First-principles data

tetragonal CuBrI (P-4m2, No. 115) by PBE+D3(BJ) => incompressibility 21 GPa
hexagonal CaZrNi10 (P6/mmm, No. 191) by PBEsol => DOS near EF (about ±0.4 eV) 1.177 states/eV per atom, spin polarisation of the electronic states near the Fermi level -31.13 %, highest spin moment of any atom 0.351 Bohr magnetons
body-centered cubic Nb, at 5 GPa by r²SCAN => computed VBM–CBM gap 0.00 eV; vs measured: Nb (Im-3m) at ambient pressure: band gap 0 eV (a metal, no gap)
orthorhombic SnGeSi2O8 (Pmmm, No. 47) by rigid-ion Morse (force field) => incompressibility 274 GPa